CuPtS2 (space group P21) was studied in r2SCAN+rVV10, where its ρ_calc equals 7.73 g/cc, its energy relative to competing phases equals 56 meV/atom and its cohesion energy equals 4.45 eV/atom.

Within r²SCAN, Sc₃FeC₄ (space group Immm) is found to have a ρ_calc of 4.42 g/cc, an energy relative to competing phases of -17 meV/atom, a cohesion energy of 6.40 eV/atom and a D(EF) of 0.25 per eV per atom.

Within r²SCAN, CoSn2Si2 (space group P-4m2) is found to have a ρ_calc of 6.44 g/cc, an energy relative to competing phases of 356 meV/atom, a cohesion energy of 4.00 eV/atom and a D(EF) of 0.39 per eV per atom.

Within r²SCAN, YSc₂O₄ (space group Pmc2₁) (nonmagnetic calculation) is found to have a ρ_calc of 4.95 g/cc, a cohesion energy of 6.98 eV/atom and a D(EF) of 0.272 per eV per atom.